First-principles data

| formula | space group | functional | remark | result |
|---|---|---|---|---|
| Au2ZnSiSeTe3 | P1 | PET-MAD-S 1.6 (machine-learned potential) | without LO-TO splitting | maximum zone-center phonon frequency (no LO-TO splitting) 375 cm⁻¹ |
| monoclinic VAg4 | C2/m | HSE06 | - | electronic density of states near the Fermi level (within about 0.4 eV) 0.266 states/eV per atom; max. atomic spin moment m_s 2.698 Bohr magnetons |
| hexagonal CrFe6Ge6 | P6/mmm | PET-OMat-S (machine-learned potential) | - | cell volume per atom 13.4 Å³/atom |
| rhombohedral Nb3Ru3Ga2 | R3m | r2SCAN | - | electronic density of states near the Fermi level (within about 0.2 eV) 0.685 states/eV per atom |